[MS-PBEl] PtAl [No. 12]: heat of formation = -1.06 eV/atom [measured: PtAl (P213): formation enthalpy -47.95 kcal/mol (298 K)]
[r2SCAN meta-GGA] Mg4Ag3In [No. 123]: heat of formation = -0.19 eV/atom
[r2SCAN meta-GGA] Ge2Si5C [No. 38]: heat of formation = 0.28 eV/atom
[WC] BeMg3Te4 [No. 8] (remark: doubtful: it includes the strain energy of another functional's geometry): heat of formation = -0.67 eV/atom
[HSE06 hybrid DFT] W2Ge3 [No. 139]: heat of formation = 0.28 eV/atom
[r2SCAN meta-GGA] RbNaTa2O6 [Fm-3m]: heat of formation = -2.87 eV/atom
[HSE06 hybrid DFT] CaPdBi [F-43m] (remark: doubtful: it includes the strain energy of another functional's geometry): heat of formation = -0.83 eV/atom
[MS0] V2Pt3Zn [No. 123]: heat of formation = -0.70 eV/atom
[HSE06 hybrid DFT] HfZrSc2Ga4Sb4 [No. 107]: heat of formation = -0.51 eV/atom
[WC] Ga2SeTe2 [No. 44] (remark: doubtful: it includes the strain energy of another functional's geometry): heat of formation = -0.35 eV/atom
[MACE-MPA-0 (machine-learned potential)] Ba6ZrSe5O3 [No. 42]: heat of formation = -2.20 eV/atom
[DFT (PBEsol)] BaSrLi4 [Immm]: heat of formation = 0.06 eV/atom